formula	system	theory	remark	result
vacuum-separated ZrO<sub>2</sub> (001) slab containing 12 cation planes and constructed from the non-centrosymmetric orthorhombic structure (space group Pca2_1)	polar axis c, with 1 × (OH⁻ added on the positive face and H⁺ added on the negative face) per 27 Å² cell	one-shot HSE06 on r2SCAN+rVV10 orbitals and geometries	not checked against measurements; sensitive to the arrangement of H; the k-mesh can miss a band edge	ionisation energy E<sub>I</sub> on the P+ side 7.59 eV; ionization energy (IE) at the face with negative polarization charge 7.22 eV; electron affinity χ of the positively poled surface 2.38 eV; P− surface electron affinity 2.01 eV; calculated energy gap (counting any surface states) 5.21 eV
short-circuited capacitor of tetragonal P4mm KNbO<sub>3</sub>(001) with Rh-terminated RhAl(001) electrodes	17 cation planes thick, ending in NbO2, CsCl-type RhAl strained to fit the film, abrupt single-domain model	r2SCAN+rVV10	not checked against measurements; the electrode is strained by up to 5.6%; carriers spilled into the film in r2SCAN+rVV10, so barriers and fields reflect a pinned band edge, not the interface	fraction of the bulk out-of-plane polarization retained at the center of the film 82 %
near-interface oxygen vacancy in a-Al<sub>2</sub>O<sub>3</sub>/a-InGa<sub>3</sub>Zn<sub>2</sub>O<sub>8</sub>	2.3 Å into the amorphous InGa3Zn2O8 from interface 2, total charge +1, reaction: H in the O vacancy → the vacancy + H on a nearby anion	HISS	one path at one site in one model; not checked against measurements	E<sub>a</sub>,fwd 1.58 eV
(Ca, Si) co-doped layered hexagonal Al<sub>0.67</sub>Sc<sub>0.33</sub>N with 4.17% Ca and 4.17% Si on the cation sites, layers held flat	stress-free, one quasi-random Al28Sc16Si2Ca2N48 cell	r2SCAN+rVV10	-	cell volume normalised by the number of cation sites 22.22 Å3; lattice constant ratio (c/a) 1.236
gaseous PbH⁻	triplet, anion of: lead monohydride	ωB97M-V//ωB97X-D3(BJ)	the singlet is spin-contaminated, so the true gap is probably about twice this	singlet energy relative to the triplet (without ZPE) 0.17 eV
OSG (SiCOH) with one methyl group per Si atom (modeled as Si<sub>22</sub>C<sub>22</sub>O<sub>33</sub>H<sub>66</sub>)	one CO molecule, at one cell's lowest site, centred 2.43 Å from the nearest atom of the undisturbed glass, closest contact O to H 2.67 Å	r2SCAN+rVV10	not checked against measurements; the glass is a bond-switching model	incorporation energy E<sub>inc</sub> (free-gas reference, negative means bound) -0.25 eV; change in zero-point energy on dissolution 0.03 eV
polar orthorhombic Hf<sub>0.5</sub>Zr<sub>0.5</sub>O<sub>2</sub> (space group 29) with cation-site Sc at 12.5% and compensating O vacancies on 3.12% of the O sublattice	(001) film at 0% biaxial strain, one quasi-random Hf14Zr14Sc4O62 cell	DFT (LDA)	not checked against measurements; the polar phase is strongly distorted	average low-frequency dielectric constant at constant strain 28.5; ε<sub>⊥</sub> (static, normal to the film plane, fixed strain) 36.7; average ion-clamped dielectric constant ε<sub>∞</sub> 5.24; static dielectric tensor component ε<sub>11</sub> at fixed strain, with 1 along the long axis a 21.7; strain-clamped static dielectric constant ε<sub>bb</sub> 27.2; static k value along the polar c axis at fixed strain 36.7
wz-GaN with a cation-site Sc concentration of 50%	(0001) film at -2% biaxial strain, one quasi-random Ga24Sc24N48 cell	r2SCAN+rVV10	not checked against measurements	longitudinal acoustic velocity along c (open circuit) 6.97 km s⁻¹
vacuum-separated HfO<sub>2</sub> (010) slab containing 6 cation planes and constructed from the non-centrosymmetric orthorhombic structure (space group Pca2_1)	polar axis c, 2×1 cell, bare	r2SCAN+rVV10	not checked against measurements; the k-mesh can miss a band edge	ionisation energy on the higher-vacuum-level side 8.13 eV; ionization potential (IP) at the face with the lower vacuum level 8.10 eV; electron affinity of the surface with the higher vacuum level 3.77 eV; E<sub>EA</sub> on the low-vacuum-level side of the slab 3.74 eV; calculated energy gap (counting any surface states) 4.36 eV
gaseous AsH2(NEt2)	name: (diethylamino)arsine	ωB97M-V without VV10//ωB97X-D3(BJ)	-	dipole moment μ 0.89 D
p(2×1)-O/Mo(110) (0.5 ML, threefold hollow)	C atom (in CH3In; bonded to 3 H and In) of reacted InMe3 (split into CH3In (on Mo) and 2 × CH3 (on Mo)), coverage 0.89 per nm²	PBEsol ΔSCF on r2SCAN+rVV10 geometries	its lab check passed, but had no case like this; other products may be lower	Fermi-referenced C 1s XPS binding energy calibrated to a single measured peak 284.10 eV
zinc blende GeSi	Pt<sub>Ge</sub> defect, ordered model, neutral, 1e20 defects/cm³	PBEsol (partly with r2SCAN force constants) + T-matrix and Boltzmann transport	the same calculation in r2SCAN missed its lab check; rough, as its electronic state depends on the k-points; the real, disordered material conducts heat much less well; rough, as an atom is too loosely held to be harmonic; the force constants are rough	lattice thermal conductivity at 300 K with defect scattering from the mass difference only 44.5 W/mK; phonon thermal conductivity at 300 K with defect-induced force-constant changes but no mass difference 23.1 W/mK